DFT results

amorphous SiO_x network with stoichiometry x = 1.75 (represented by Si<sub>40</sub>O<sub>70</sub>), reaction Si-Si + HCl → Si-Cl + H-Si of one molecule with one Si-Si bond, at a 2.38 Å bond chosen as representative, where the Si under attack is bound to 3 O and 1 Si and the departing Si to 3 O and 1 Si, the latter's back bonds at 107°, 108° and 118° to the bond by r²SCAN+rVV10 (remark: the glass is a bond-switching model) -> ΔE<sub>ZPE</sub> (free gas + empty glass → pre-reactive complex) 0.06 eV, ZPE correction to the reaction energy (from the gas-phase molecule and pristine glass) 0.13 eV
elementary step N<sub>2</sub>H<sub>4</sub>* → 2 NH<sub>2</sub>* over Ir(211) in the presence of 1.6 coadsorbed acac ligands per nm², 1.82 nm² cell, acac: acetylacetonate by RPBE//rev-vdW-DF2 (remark: not checked against measurements; the layer rearranges into a higher form than its reference, and a lower one may exist; the layer has a lower arrangement that the search missed; the search may have missed a lower arrangement of the layer) -> ΔE of reaction with adsorbates at infinite separation -1.86 eV
surface-hydroxylated (0001) α-Al<sub>2</sub>O<sub>3</sub> (areal density of bridging OH = 15.3 nm⁻²), surface O atom (bonded to 2 Al, and to Zn of the adsorbate; level with the adsorbate-free surface's top heavy atom; one of 2 alike) beside the adsorbed product of the step O-H* + O-ZnEt* → (O)2Zn* + C2H6 (earlier: ZnEt2 binds at O-H and loses Et as C2H6), surface coverage 0.73 nm⁻² by r²SCAN on r²SCAN+rVV10 geometries (remark: the product may have lower forms) -> net Bader charge of the oxygen atom in the ground state -1.48 e, Bader charge on O in the core-hole state, including the charge of the hole -0.86 e, spread of the O 1s initial-state shifts across like atoms (highest minus lowest) 0.26 eV
rearranged amorphous Si<sub>3</sub>N<sub>4</sub> with F and NH, one impact of a neutral 15 eV Ar atom, polar angle 0°, aim 0.1 Å from highest Si, trajectory clearing F at 0.6 Å above the top by 0.69 Å and Si at 0.8 Å below the top by 0.10 Å, T<sub>slab</sub> = 0 K by r²SCAN molecular dynamics (remark: not checked against measurements; one trajectory, not a mean; a learned potential made the glass) -> number of substrate bonds left broken 0.00
Mn-doped ZnO (P63mc, 6.25% of Zn sites substituted, 2.6×10²¹ cm⁻³), periodic dopants in charge state q = 0, undoped lattice parameters from r2SCAN, w/o SOC by LAK on r²SCAN geometries (remark: not checked against measurements) -> ratio of doped to pristine conduction band velocity where E<sub>F</sub> would lie with one electron per dopant, corrected for the array's zone folding 1, unfolded conduction-band spectral weight at the Fermi level expected for one electron per dopant 99 %, fraction of conduction-band weight on manganese at the level one electron per dopant would fill to 2.2 %, fraction of the conduction band on the replaced host atom prior to doping, at the filling level for one electron per dopant 2.7 %
amorphous In-Ga mixed oxide with a molar In-to-Ga ratio of 1:5, O atom (neighbours Ga at 1.83 Å (which has 4 O), Ga at 1.85 Å (3 O), Ga at 2.02 Å (5 O); 3.01 Å from the defect) at an O vacancy (charge +1; the missing O was bonded to 3 Ga; nearest metals Ga at 1.9 Å, Ga at 2.0 Å, Ga at 2.4 Å, Ga at 2.9 Å and In at 3.7 Å) by LAK on r²SCAN geometries (remark: not checked against measurements; a learned potential made the glass; this form is never the stable one in HSE06) -> ¹⁷O isotropic hfcc -32.5 MHz, ¹⁷O HFC tensor principal value of least magnitude -23.3 MHz, ¹⁷O hyperfine coupling A<sub>yy</sub> (intermediate-magnitude principal value) -23.5 MHz, ¹⁷O hyperfine principal value (largest in magnitude) -50.6 MHz
interstitial H near the interface of pseudomorphic Si on Si0.75Ge0.25(001), in Si<sub>0.75</sub>Ge<sub>0.25</sub>, 2.7 Å from interface 1, bonds to 2 Si in charge state +1, to 1 Si in charge state -1 by HSE (remark: one site in one model; this method missed its lab check) -> ε(+1/-1) − E<sub>VBM</sub>, Si<sub>0.75</sub>Ge<sub>0.25</sub> 0.58 eV, energy from the +1/-1 defect transition level up to the Si<sub>0.75</sub>Ge<sub>0.25</sub> CBM 0.43 eV, defect level (+1/-1) above E<sub>V</sub> of silicon 0.74 eV, E<sub>CBM</sub>(Si) − ε(+1/-1) 0.24 eV
amorphous Ga-Zn mixed oxide with a molar Ga-to-Zn ratio of 1:2, O atom (of a hydroxyl; neighbours Zn at 1.99 Å (which has 4 O), Zn at 2.01 Å (4 O), Zn at 2.03 Å (5 O); H at 0.985 Å; 0.99 Å from the defect) at interstitial H (charge +1; as a hydroxyl; nearest metals Zn at 2.4 Å, Zn at 2.4 Å, Zn at 2.4 Å, Ga at 2.6 Å and Zn at 2.8 Å), smeared by 1 eV, energy axis anchored to the peak position measured for ZnO by LAK with a full core hole on r²SCAN geometries (remark: such values missed their lab check; a learned potential made the glass; includes a lasting rearrangement of the glass) -> O K-edge XANES onset energy at σ = 0.25 Mb 533.96 eV, center of mass of the O K-edge XAS spectrum between 528 and 548 eV 539.86 eV, position of the only O K-edge absorption peak 536.7 eV
reactant complex of the gas-phase oxidative addition Ir(EtCp)(CO) + CH3CH2I → Ir(C2H5)(EtCp)I(CO), S = 1 by r²SCAN-D4//ωB97X-D3(BJ) (remark: not checked against measurements; strong spin-orbit coupling is left out) -> relative enthalpy ΔH at 298 K (isolated reactants taken as zero) -17.9 kJ/mol
α-quartz SiO2 [P3221], Zr on Si's site next to interstitial O, net spin 2 μB at charge +2 and 1 μB at charge +1 by DD-r²SCAN (remark: it has rearranged away from the named sites; one vibration describes it poorly; such values missed their lab check) -> Huang–Rhys factor in charge state +2, starting from the geometry of charge state +1 81, effective vibrational energy ħΩ of the charge +2 state along the +2/+1 configuration coordinate 31 meV, Huang–Rhys factor in charge state +1, starting from the geometry of charge state +2 54, effective vibrational energy ħΩ of the charge +1 state along the +2/+1 configuration coordinate 36 meV
gaseous Ir(SiH3)2Cl3 by ωB97M-V//ωB97X-D3(BJ) (remark: a species has a lower, rearranged form; strong spin-orbit coupling is left out) -> spin-splitting energy E(S = 1) − E(S = 0) 31.3 kJ/mol
a 2-atom Re cluster on monolayer h-BN, lowest heaped or upright form by r²SCAN+rVV10 -> minimum Re-Re interatomic distance in the cluster 2.13 Å, shortest distance to a surface N atom 2.28 Å, net atomic charge summed over the cluster, Bader method 0.25 e, Σm_Hirshfeld over the cluster atoms (spin only) 1.9 μ_B, adhesion energy relative to the free cluster frozen in its supported geometry (positive = bound) 1.06 eV
amorphous HfO2 on amorphous InGa3Zn2O8, O atom (bonded to 1 H at 0.97 Å, 1 Ga at 1.95 Å, 1 Hf at 2.25 Å and 1 In at 2.29 Å; bonded to the added H; 2.0 Å into the amorphous InGa3Zn2O8 from the interface) at a Ga vacancy with added 3 H (charge 0; 2.5 Å into the amorphous InGa3Zn2O8 from the interface) in a stack by r²SCAN ΔSCF on HSE06 geometries (remark: atoms' shifts narrowly missed their lab check; one small model of the interface) -> core-level shift (CLS) of O 1s from its mean binding energy inside the pristine (defect-free) amorphous InGa<sub>3</sub>Zn<sub>2</sub>O<sub>8</sub> 1.13 eV
Ru(0001) (clean), band of the antisymmetric deformation of CH3 bonded to C (2 modes per cell) at the reacting site after the step EtSH → SEt* + H* (EtSH dissociates at a bond to H), computational cell 1.0 nm² in area by GGA-PBEsol (remark: not checked against measurements; the product may have lower forms) -> infrared intensity I<sub>⊥</sub> (per cell, field perpendicular to the surface plane) 4.6 km/mol
Si(100)-(2×1):Cl with one Cl on each dimer atom, etch step Cl(g) → Cl (on its neighbour Si), with the surface's C-Si (the named bond) parted (the first reaction of Cl• near the C-Si dimer bond of (*Si)2(*SiCl)CCl; C in place of the reacting Si atom), periodic surface cell, 1.18 nm² in area by HSE06-D3(BJ)//r²SCAN+rVV10 (remark: this method missed its lab check on barriers; another bond may react more easily; semilocal DFT tends to lower or remove radicals' barriers; the etchant has already bound at the start; the saddle may be that of another motion) -> ΔE‡ from an intermediate 0.73 eV
amorphous In-Ga mixed oxide with a molar In-to-Ga ratio of 1:1, O atom (bonded to 3 Ga; 2.84 Å from the defect) at an O vacancy (charge +2; the missing O was bonded to 1 In and 2 Ga; nearest metals Ga at 2.1 Å, In at 2.3 Å, Ga at 2.4 Å, Ga at 3.0 Å and In at 3.5 Å) by r²SCAN (remark: such values missed their lab check; a learned potential made the glass) -> electric quadrupole coupling constant C_Q of the O-17 nucleus 5.01 MHz, η<sub>Q</sub> 0.45
NiSi2 [Fm-3m], Zn migration by the vacancy mechanism, on Si's site, paired with a vacancy of Si by PBEsol on r²SCAN geometries (remark: not checked against measurements; an upper bound; activation energies built on it missed their lab check) -> migration barrier in all three dimensions 1.30 eV, highest saddle-point energy for solute jumps, relative to the most stable solute–vacancy pair 0.96 eV
ligand redistribution AlHCl<sub>2</sub>(g) + SiH<sub>4</sub>(g) → AlH<sub>2</sub>Cl(g) + SiH<sub>3</sub>Cl(g) by transition-state theory with Eckart tunneling on ωB97M-V//ωB97X-D3(BJ) (remark: not checked against measurements) -> log₁₀[k<sub>∞</sub>(100 °C)/(cm³ molec⁻¹ s⁻¹)] -24.3, log₁₀[k<sub>∞</sub>(200 °C)/(cm³ molec⁻¹ s⁻¹)] -21.9, log₁₀[k<sub>∞</sub>(300 °C)/(cm³ molec⁻¹ s⁻¹)] -20.3, log₁₀[k<sub>∞</sub>(400 °C)/(cm³ molec⁻¹ s⁻¹)] -19.2
the reaction Mo((CH3)3CN)2(N(CH3)2)2* → Mo((CH3)3CN)2(CH3NCH2)(N(CH3)2)* + H* on Mo(110) precovered with 9.1 CO per nm², 1.75 nm² cell by RPBE//rev-vdW-DF2 (remark: any barrier to entering the layer is left out) -> transition-state energy relative to the gas-phase reactant 2.26 eV
Si2H6 adsorbed on Si-terminated tetragonal MoSi2(112) precovered with 1.8 C6H6 per nm², 1.65 nm² cell by RPBE//rev-vdW-DF2 (remark: the same calculation in rev-vdW-DF2 missed its lab check on clean surfaces) -> adsorption energy E<sub>ads</sub> (negative = bound) 0.28 eV
bare rutile SnO<sub>2</sub>(110), ordered monolayer of the alcohol C4H10O (R-OH → RO* + H*, R = butyl, H* on a surface anion), molecular coverage 4.66 nm⁻², 2 per periodic cell by rev-vdW-DF2 (remark: not checked against measurements; sensitive to the slab's thickness; protons moved, so the layer isn't quite the equation's product) -> grafting energy per molecule from the vapour onto the ungrafted surface (favourable when negative) -1.69 eV, SAM formation energy per area vs the unfunctionalized surface and gas-phase precursor (favorable when negative) -7.9 eV/nm²
reaction I2* → 2 I* on Si-terminated MnP-type RhSi(011) (axes b < a < c) precovered with 8.8 Cl per nm², slab area 1.58 × 10⁻¹⁴ cm² per cell by rev-vdW-DF2 (remark: not checked against measurements) -> ΔE of reaction with adsorbates at infinite separation -1.29 eV
bare monoclinic WO3(001), etch step HF(g) → F (on 1 W) + H (on 1 O) (HF splitting its H-F bond, starting over W and O), 1.08 nm² cell by transition-state theory on HSE06-D3(BJ)//r²SCAN+rVV10 (remark: not checked against measurements) -> log10 of the reaction rate per free site (s⁻¹) from the gas at 1 Torr and 250 °C 4.7, log10 of the reaction rate per free site (s⁻¹) from the gas at 1 Torr and 600 °C 3.5, log10(k/s⁻¹) from the adsorbed state at 25 °C 9.2, log10(k/s⁻¹) from the adsorbed state at 250 °C 10.6, log10(k/s⁻¹) from the adsorbed state at 600 °C 11.3
zircon-type HfSiO<sub>4</sub>, Ti<sub>Hf</sub>–v<sub>O</sub> center, charge +1, spin 1/2, about Cs symmetry, nucleus: Ti with 7 O at 2.02 to 2.50 Å, part of the defect and with the most spin by DD-PBE0 on HSE06 geometries (remark: transition-metal guests' couplings missed their lab check; much of the isotropic part may be the PAW potential's error; the orbital term is left out, and may be large) -> ⁴⁷Ti Fermi contact term a<sub>iso</sub> 46.5 MHz